Calculated properties

| formula | space group | system | method | remark | surface energy per unit area [J/m²] |
|---|---|---|---|---|---|
| YScPt | P-62m | (10-10) surface, 12.2 Å film | PET-OMAD-S (machine-learned potential) | - | 1.22 |
| AlAu₂Ti₅ | I4/mmm, #139 | (100) facet, 10.0 Å thin film | EAM (force field) | - | 1.17 |
| AgBaGaMg | R3m, #160 | (112̄0) facet, 7.0 Å thin film | DFT (LDA) | doubtful: it includes the strain energy of another functional's geometry | 0.87 |
| SrLa2 | P-3m1 | (10-11) surface, 12.4 Å film | r²SCAN+D4 | - | 0.64 |